a (110)-oriented Al4V5 surface (No. 139) (18.4 Å film) was studied in PBEsol, where its density of states N(E) averaged over approximately EF ± 0.2 eV equals 0.685 states/eV per atom.

Within PBEsol, Zn4Pd3Mg2 (No. 12) is found to have a V/N of 14.6 Å^3/atom.

Within MS-PBEl, Hf3N2 (No. 167) is found to have a density of states N(E) averaged over approximately EF ± 0.2 eV of 0.366 states/eV per atom.

Sn3Ge2C3 (No. 160) was studied in MACE-MPA-0 (machine-learned potential), where its excess enthalpy over a mechanical mixture of P-43m Sn3Ge5 and P-43m Sn3C5 equals 4.246 meV per atom.

Within HSE06, PdZr2Si2 (No. 71) (remark: doubtful: it includes the strain energy of another functional's geometry) is found to have a formation energy of -1.06 eV/atom.

Within PBEsol, a (110)-oriented In2PSb surface (No. 38) (6.4 Å film) is found to have a density of states N(E) averaged over approximately EF ± 0.2 eV of 0.407 states/eV per atom.

Within SCAN+rVV10, a (110)-oriented PdSeI2 surface (No. 2) (10.7 Å film) (remark: doubtful: it includes the strain energy of another functional's geometry) is found to have an E_surf of 0.15 J/m².

Within TM, the (10-10) surface of SrMgAu2Ga2 (P-3m1) (15.4 Å film) (remark: doubtful: it includes the strain energy of another functional's geometry) is found to have an E_surf of 1.31 J/m².

Within HSE06, a (010)-oriented Al6Co5Fe surface (No. 65) (6.0 Å film) (remark: doubtful: it includes the strain energy of another functional's geometry) is found to have an E_surf of 1.71 J/m².

Substitutional Au on the Mg site (site 3 of 3) in Sn3Mg4Ba2Ge (No. 21) (1 in 12) was studied in PET-MAD-S 1.6 (machine-learned potential), where its ΔE_sub equals -0.17 eV.

a (10-10)-oriented Mn3Sc2Ge surface (No. 194) (4.2 Å film) was studied in HSE06, where its total magnetic moment per atom equals 1.64 μB per atom.

PtNiRh6 (No. 65) was studied in PBEsol (remark: doubtful: it relaxed to a cell whose proportions differ from the given one's by over 8%), where its excess enthalpy over a mechanical mixture of I4/mmm Rh3Ni and I4/mmm Rh3Pt equals 8.518 meV per atom, its polycrystalline Poisson's ratio ν (Hill average) equals 0.275, its longitudinal sound velocity vl (polycrystalline) equals 5.983 km s⁻¹, its transverse sound velocity vt of the polycrystalline aggregate equals 3.333 km s⁻¹ and its Debye temperature (elastic) equals 465.5 K.